First-principles data

PET-MAD-S 1.6 (machine-learned potential) predicts that ScAlN2 in R-3m has a formation energy per atom of -1.80 eV per atom.